Zr3C2 (R-3c) / GGA-PBE / calculated energy gap 0.00 eV
FeTeS(100) (Pmn2_1), thickness t = 3.6 Å / GGA-PBE (remark: doubtful: it includes the strain energy of another functional's geometry) / γ_surf 0.58 J/m²
InGaS2, isolated sheet / GGA-PBE / average nearest-neighbor distance 2.402 Å / thickness between the outermost atoms 4.936 Å / lattice constant a 6.521 Å / average distance d_avg from In to the 4 nearest atoms 2.583 Å / average distance d_avg from Ga to the 4 nearest atoms 2.430 Å
TiZrS3Se (P3m1), V substituting for Zr, 1 in 4 / r²SCAN (remark: doubtful) / total magnetic moment per cell 1.163 Bohr magnetons / largest local spin magnetic moment μ_spin 1.313 Bohr magnetons
Ba2Sr2MoRuO8 (C2), Y on the Sr site (site 1 of 2), on 1 of 6 sublattice sites / GGA-PBE / lattice constant a 5.592 Å / lattice parameter b 13.19 Å / c 5.612 Å / average of the 9 shortest interatomic distances from the doping site 2.600 Å / atomic volume change ΔΩ/Ω_0 -0.517 %
Ge3Sn3N8 (C2) / MACE-MPA-0 (machine-learned potential) / volume 13.5 Å^3/atom
W2TiMoSi8 (P-1) / SCAN / electronic density of states near the Fermi level (within about 0.4 eV) 0.273 states/eV per atom
Hf2TiNb3N6 (P3m1), neutral N vacancy defect (site 3 of 6), periodic cell with 48 atoms / r²SCAN / electronic density of states near the Fermi level (within about 0.4 eV) 0.348 states/eV per atom
Hf2TaNbC4 (P4/mmm), (110) surface, 6.8 Å film / RPBE (remark: doubtful) / electronic density of states near the Fermi level (within about 0.2 eV) 0.255 states/eV per atom
Li2Si (R-3m), (11-20) surface, 4.3 Å film / MACE-MPA-0 (machine-learned potential) / γ_surf 0.58 J/m²
CdZnTe2 (Pmn21) / r²SCAN / formation enthalpy -0.55 eV/atom
RbCsPtI6 (F-43m), Ba substituting for Rb, 1 in 4 / GGA-PBEsol / lattice constant a 11.12 Å / average of the 12 shortest interatomic distances from the doping site 3.808 Å / atomic volume change ΔΩ/Ω_0 -2.529 %
trigonal Se (P3_221), neutral monovacancy, periodic cell with 27 atoms / PBE+D3(BJ) / calculated largest E_g near the Fermi energy 0.231 eV / calculated HOMO-LUMO energy gap ΔE_HL 0.000 eV [expt.: undoped Se (P3121): band gap 1.8 eV (0 K)]
L12 Pd3Fe(111) (Pm-3m), thickness t = 11.0 Å / LDA (remark: doubtful: it includes the strain energy of another functional's geometry) / γ_surf 2.00 J/m²
Ni2GeSi(001) (P2_1/m), thickness t = 5.7 Å / r²SCAN / average nearest-neighbor distance 2.281 Å / distance between the top and bottom atomic planes of the slab 4.541 Å / shortest nearest-neighbor distance 2.249 Å
Li2AgSn2(001) (I4_1/amd), thickness t = 14.9 Å / GGA-PBE (remark: doubtful: it includes the strain energy of another functional's geometry) / γ_surf 1.03 J/m²
MoSe2, P on the Se site in a sheet, P doping level: 7.14% / GGA-PBE / IP 5.22 eV
In2GaAlAs4 (Pmm2) / PET-OMat-S (machine-learned potential) / VRH shear modulus G 30.09 GPa / polycrystalline Young's modulus (Hill) 76.18 GPa / Voigt-Reuss-Hill Poisson ratio ν_VRH 0.266 / Vickers hardness (empirical model) 4.543 GPa / polycrystalline longitudinal elastic wave velocity v_l 4.388 km/s / shear sound speed (polycrystalline) 2.478 km/s
TaSiC2 (P3m1), neutral Si vacancy defect (site 1 of 2), 32-atom supercell, +1.5% in-plane biaxial strain, (0001)-oriented in the ordered crystal's frame / GGA-PBE / electronic density of states near the Fermi level (within about 0.4 eV) 0.366 states/eV per atom
CdMgO2(10-10) (R-3m), thickness t = 4.5 Å / GGA-PBE / γ_surf 1.33 J/m²
ZrTiO4 (C2/m), (110) surface, 3.7 Å film / r²SCAN / IP 7.67 eV
hexagonal YPdAl(10-10) (P-62m), thickness t = 18.6 Å / PET-MAD-S 1.6 (machine-learned potential) / γ_surf 1.50 J/m²
tetragonal CaWO4 / GGA-PBE / static dielectric constant κ 11.4 [expt.: static permittivity 10 (ceramic, microwave frequency)]
BaSr3Cu2O6 (C2), Li on the Cu site (site 1 of 2), Li doping level: 16.7% / GGA-PBEsol / electronic density of states near the Fermi level (within about 0.4 eV) 0.143 states/eV per atom
CuInPI(11-20) (R3m), thickness t = 10.3 Å / HSE06+D4 / IP 5.48 eV
HfPtSe2Te2 (Pm) / r²SCAN / electronic density of states near the Fermi level (within about 0.2 eV) 0.109 states/eV per atom
FeTaO4(001) (P2_1/c), thickness t = 5.1 Å / GGA-PBEsol (remark: not the ground state) / largest local spin magnetic moment μ_spin 3.900 Bohr magnetons
Rb3CuO2 (P21/c), Cs substituting for Rb (site 2 of 3), 1 in 12 / GGA-PBEsol / lattice constant a 6.685 Å / lattice parameter b 9.631 Å / c 9.387 Å / average of the 3 shortest interatomic distances from the doping site 3.004 Å / atomic volume change ΔΩ/Ω_0 1.005 %
Ni6In2BiSb (P2), neutral In vacancy (site 1 of 2), 30-atom cell / r²SCAN / electronic density of states near the Fermi level (within about 0.4 eV) 0.636 states/eV per atom
Cs6OBr3Cl (R-3c) / r²SCAN / formation enthalpy -1.90 eV/atom
WTiO4(100) (Cmmm), thickness t = 6.7 Å / PET-OMAD-S (machine-learned potential) / γ_surf 1.04 J/m²
SnS, isolated sheet / GGA-PBE / electron affinity (EA) 3.06 eV